Computed values

AgLiCdO<sub>2</sub> in C2/m
functional: DFT-r2SCAN
harmonic average of the effective mass of holes over crystal directions: 0.281 m_e

LiScSe<sub>2</sub> in R-3m
functional: mBEEF
harmonic average of the effective mass of holes over crystal directions: 0.459 m_e

In<sub>2</sub>Ga<sub>3</sub>BP<sub>6</sub> in Pmm2
functional: DFT-r2SCAN
harmonic average of the effective mass of holes over crystal directions: 0.254 m_e

MgAl<sub>2</sub>Se<sub>4</sub> in I-42m
functional: DFT-r2SCAN
harmonic average of the effective mass of holes over crystal directions: 1.047 m_e